Calculated properties

A $\mathrm{B_{C}}$ center in Zr$_{4}$CN$_{3}$ (space group P4/mmm) (sublattice concentration 1/4) was studied in DFT (PBEsol), where its substitution energy E$_{sub}$ equals 0.9 eV.
Within r2SCAN+SOC, Zn substituting for Al (next to 3 Cu and 3 Pt) in Pt2NiCuAl6 (space group P3m1) (1 in 24) is found to have a substitution energy E$_{sub}$ of 0.5 eV.
A $\mathrm{Ge_{In}}$ center in BaAuZnIn intermetallic (space group R3m) (sublattice concentration 1/8) was studied in HSE06 hybrid DFT, where its substitution energy E$_{sub}$ equals 0.2 eV.
A $\mathrm{As_{Ge}}$ center in IrNiGe$_{2}$Si$_{2}$ (space group R-3m) (sublattice concentration 1/8) was studied in r2SCAN meta-GGA, where its substitution energy E$_{sub}$ equals 0.1 eV.